Calculated properties

trigonal SrCaAu2Ga2 [P-3m1]
functional: PET-OMAD-S (machine-learned potential)
remark: without LO-TO splitting
highest zone-center phonon: 205 cm⁻¹

LaIrSbO6 [P312], on the lattice of LaTaSbO6
functional: DFT (r2SCAN)
magnetic moment: 0.11 μB per atom

cubic Mg2RuH6 [Fm-3m]
functional: DFT (r2SCAN)
electron effective mass: 0.71 electron masses

Y9In3O2 [P-3m1]
functional: DFT (r2SCAN)
formation energy: -1.23 eV per atom

rhombohedral Pd4Cd3 [R-3], in the Pd4In3 lattice
functional: hybrid DFT (HSE06)
density of states within about 0.4 eV of the Fermi level: 0.299 states/eV per atom

trigonal Ca6SO2Cl6 [P-31m]
functional: HSE06+D3(BJ)
calculated band gap: 5.05 eV

Cr7Ga3 [C2/m]
functional: DFT (PBEsol)
remark: doubtful
bulk modulus: 150 GPa

orthorhombic Ir2Co3PtAl2 [Pmmm]
functional: DFT (r2SCAN)
lattice constant a: 3.708 Å
lattice constant b: 3.710 Å
lattice constant c: 7.653 Å
density: 12.78 g/cm³
mean distance to the nearest neighbour: 2.609 Å
shortest distance from Ir to its first shell of neighbours: 2.595 Å

tetragonal Mn4Fe4Pt [I4/mmm]
functional: MS-PBEl
density of states within about 0.2 eV of the Fermi level: 0.905 states/eV per atom
spin polarisation near the Fermi level: 24.51 %
largest spin moment on one atom: 2.301 μB

monoclinic La5YSb6 [C2/m]
functional: DFT (r2SCAN)
calculated band gap: 0.00 eV

rhombohedral Cr2Co3Sn2 [R3m], biaxially strained by -1% in the (0001) plane
functional: DFT (r2SCAN)
remark: doubtful
density of states within about 0.2 eV of the Fermi level: 0.985 states/eV per atom
spin polarisation near the Fermi level: 76.22 %
largest spin moment on one atom: 3.037 μB

rhombohedral Ga2Al5P4As3 [R3m]
functional: PBEsol+D3(BJ)
calculated smallest direct gap: 1.650 eV

rhombohedral CO2 (carbon dioxide) [R-3m], pressure: 1 GPa
functional: mTASK
median energy of the optical transitions: 11.50 eV

hexagonal GaBN2 [P-6m2], pressure: 1 GPa
functional: r2SCAN+D4
volume: 12.2 Å³ per atom

trigonal Co9CuSn2 [P-3m1]
functional: DFT (r2SCAN)
density of states within about 0.4 eV of the Fermi level: 0.809 states/eV per atom
spin polarisation near the Fermi level: -61.01 %
largest spin moment on one atom: 2.105 μB

Sc2In [I4/mmm]
functional: DFT (PBEsol)
volume: 22.4 Å³ per atom

monoclinic K2Al2S3Te [C2]
functional: N12-SX
calculated smallest direct gap: 4.362 eV

B2 VRu, starting from the CsCl-type structure
functional: DFT (PBEsol)
bulk modulus: 276 GPa

BaCu2GaS4 [I-42m]
functional: DFT (PBEsol)
volume: 20.6 Å³ per atom

orthorhombic VNb2WSe8 [Pmm2]
functional: rVV10
formation energy: -0.67 eV per atom

rocksalt vanadium nitride [Fm-3m], pressure: 4 GPa
functional: rSCAN
density of states within about 0.2 eV of the Fermi level: 0.791 states/eV per atom
mean Fermi velocity: 4.544 10⁵ m/s

monoclinic Pb3HgSSe3 [Cm]
functional: DFT (r2SCAN)
formation energy: -0.55 eV per atom

tetragonal FeNi2Ga [P4/mmm], pressure: 7.5 GPa
functional: SevenNet-l3i5 (machine-learned potential)
volume: 11.4 Å³ per atom

rhombohedral MgSnF6 (magnesium hexafluorostannate) [R-3]
functional: DFT (r2SCAN)
volume: 13.2 Å³ per atom